Y4SbAs3 [Cmmm] by r2SCAN+rVV10 => formation energy -1.70 eV/atom
monoclinic KSr₂NpBr₈ [P2/m, no. 10] by r2SCAN+U => formation energy -2.16 eV/atom
rhombohedral ordered PdIn₀.₇₅Ga₀.₂₅ [R3, no. 146] by DFT-r2SCAN => formation energy -0.57 eV/atom
tetragonal La₂Pd₄GaAs₃ [P-4m2, no. 115] by DFT-r2SCAN => formation energy -1.01 eV/atom
orthorhombic LaIr₃Si₂ [Imma, no. 74] by DFT-r2SCAN => formation energy -1.03 eV/atom
orthorhombic KGd₂CuSe₄ [Cmcm, no. 63] by r2SCAN+rVV10 => formation energy -1.74 eV/atom
Ba3Ag2In [Cmmm] by DFT-r2SCAN => formation energy -0.33 eV/atom
monoclinic Zr₂AlSi [P2₁/m, no. 11] by DFT-r2SCAN => formation energy -0.79 eV/atom
monoclinic Rb₂BaCdF₆ [P2₁/c, no. 14] by DFT-r2SCAN => formation energy -3.13 eV/atom
monoclinic K₄As₂O₅ [Cm, no. 8] by DFT-r2SCAN => formation energy -1.72 eV/atom
trigonal Mg₂CoI₆ [P-31m, no. 162] by r2SCAN+U+rVV10 => formation energy -0.90 eV/atom
monoclinic CsUO₃Br [P2₁/m, no. 11] by r2SCAN+rVV10 => formation energy -2.86 eV/atom
tetragonal YRh₄ZnIn₂ [P4/mmm, no. 123] by DFT-r2SCAN => formation energy -0.66 eV/atom
trigonal Zr₈C₃Bi₂N₃ [P-3m1, no. 164] by DFT-r2SCAN => formation energy -1.17 eV/atom
trigonal Nb₃Co₄Ga₂ [P-3m1, no. 164] by DFT-r2SCAN => formation energy -0.22 eV/atom
In3UBr6 [P21/c] by r2SCAN+U => formation energy -1.16 eV/atom